Computed values

With DFT-PBEsol, we obtain for a neutral Te vacancy in a sheet of WSeTe (36-atom cell) (remark: doubtful) an ionisation energy of 5.34 eV.
With DFT-PBEsol, we obtain for Cu1 Ni1 (space group P-6m2) a density of electronic states g(E) within roughly 0.4 eV on either side of the Fermi level of 1.188 states/eV per atom and a spin polarization near the Fermi level of -13.02 %.
Calculations on the (100) face of Bi2 Nb1 O8 V1 (space group I-4m2) (11.1 Å film) with LDA+U (remark: doubtful: it includes the strain energy of another functional's geometry) yield a surface energy σ of 0.53 J/m².
With PBE+D3(BJ), we obtain for the (010) face of As1 Au1 Cl1 Li1 (space group Pmmn) (11.9 Å film) a computed energy gap of 0.00 eV.